{"compound": "NaCl-type MgTe(001) surface", "system": "9.0 Å film", "method": "r²SCAN", "average nearest-neighbour interatomic distance [Å]": 2.902, "z_max − z_min of the slab's atomic positions [Å]": 6.120, "shortest interatomic distance d_min [Å]": 2.822}
{"compound": "ordered Ge₀.₉Si₀.₁", "space_group": "I4̄m2", "method": "DFT-LDA", "calculated gap between the highest occupied and lowest unoccupied levels [eV]": 0.170}
{"compound": "MgSn2Br6", "space_group": "P-31m", "method": "HSE06@PBE", "calculated E_gap [eV]": 2.35}
{"compound": "AgCrP₂Se₆", "space_group": "C2", "method": "GGA-PBE", "net spin moment [μB/atom]": 0.30}
{"compound": "Al₂NP(112̄0) surface", "space_group": "P3m1", "system": "7.0 Å film", "method": "r²SCAN", "E_vac − E_VBM [eV]": 5.54}
{"compound": "In₂GaN₂As(010) surface", "space_group": "Imm2", "system": "7.5 Å film", "method": "GGA-PBEsol", "average nearest-neighbour interatomic distance [Å]": 2.124, "z_max − z_min of the slab's atomic positions [Å]": 5.804, "shortest interatomic distance d_min [Å]": 1.919}
{"compound": "ordered In₀.₅Ga₀.₅Se", "space_group": "P3m1", "system": "Al_Ga (site 2 of 2), 1 in 8", "method": "PET-OMat-S+D3(BJ) (machine-learned potential)", "energy of substitution [eV]": -0.23}
{"compound": "ordered Si₀.₅Ge₂.₅N₄", "space_group": "Pm", "method": "GGA-PBEsol", "calculated E_gap [eV]": 2.51}